N diffusion into the Ru(10-11) surface (adsorbed nitrogen at 4.5 atoms per nm² (3 per cell), only the most loosely bound atom leaving the adlayer, from its most favorable surface site to its most favorable site at most 2.15 Å below the surface) was studied in r2SCAN+rVV10 + harmonic transition-state theory on rescaled rev-vdW-DF2 geometries and vibrations (remark: not checked against measurements), where its log₁₀(k/s⁻¹) at 200 °C equals -6.5, its log₁₀(k/s⁻¹) at 300 °C equals -3.1 and its log₁₀(k/s⁻¹) at 400 °C equals -0.7. Within rev-vdW-DF2 + harmonic transition-state theory, diffusion of O toward the bulk at the Si/Ti-terminated TiSi(210) surface (axes b < c < a, the most weakly bound atom of an adsorbed layer of 5.1 O atoms/nm² (5 per cell), with the others left on the surface, from its most stable site on the surface to that up to 2.15 Å deep) (remark: not checked against measurements; the saddle leads to a state with a displaced host atom) is found to have a log₁₀(k/s⁻¹) at 200 °C of -4.9, a log₁₀(k/s⁻¹) at 300 °C of -1.7 and a log₁₀(k/s⁻¹) at 400 °C of 0.5.